Task: estimate the PBE result for SrCaSn2O6 (P4/mmm) (lattice parameters set to SrCaRu2O6 values).
Answer: calculated band gap 2.59 eV

Q: What does GW (G0W0@PBE) give for BaPb2S3 (P-3m1)?
A: The calculated band gap is 1.79 eV.

Task: estimate the LDA result for In3Cu5O4 (Cm) (-2% equibiaxial strain in (010)).
Answer: calculated band gap 0.00 eV

Q: What does PBEsol give for Ta3SnS6 (P63/mcm) (-2.4% equibiaxial strain in (11-20))?
A: The calculated band gap is 0.00 eV.

Task: estimate the PBE result for ZrCrN2 (P-6m2) (remark: not the ground state).
Answer: calculated band gap 0.00 eV

Task: estimate the r²SCAN0 result for rutile-type vanadium(II) fluoride (+1% equibiaxial strain in (001)).
Answer: calculated band gap 4.25 eV

Q: What does HSE06 give for Al4SbAs3 (P-43m) (-1.5% [001] uniaxial strain)?
A: The calculated band gap is 1.34 eV.

Task: estimate the HSE06@PBE result for In2PO5 (P-1) (-1.5% biaxial strain in the (001) plane).
Answer: calculated band gap 3.52 eV